DFT results

Compound & Space group & Case & Theory & Largest long-lived d-shell local moment in the paramagnetic state [Bohr magnetons] & Instantaneous d-shell moment (maximum over sites) [Bohr magnetons] \\
\hline
RuO$_3$ & P6$_3$22, no. 182 & substitutional Cl on the O site, substituted fraction x = 1/18 & PBEsol+DMFT & 0.187 & 1.688 \\